Calculated properties

formula	space group	case	method	remark	result	observed
trigonal CrNiSTe	P3m1	-	DFT-PBEsol	-	average DOS within approximately ±0.2 eV of the Fermi level 0.584 states/eV per atom; mean carrier speed at the Fermi energy 3.053 10⁵ m/s; spin polarization near the Fermi level 40.84 %; largest single-site spin moment (m_max) 2.544 Bohr magnetons	-
orthorhombic ordered GaP₀.₅As₀.₅	Pmn2₁	-2% (001) biaxial strain	GW (G₀W₀@PBE)	doubtful: the k-points may have missed a band edge, or a crossing of bands	computed bandgap energy 1.73 eV	unstrained GaP0.5As0.5 (alloy, F-43m): band gap 2.05 eV
tetragonal SnZnO₂	P4mm	at 2 GPa	HSE06@PBE	-	computed bandgap energy 1.72 eV	-
trigonal CsKHfF₆	P3m1	+2.4% (0001) biaxial strain	GW (G₀W₀@PBEsol)	-	computed bandgap energy 10.51 eV	-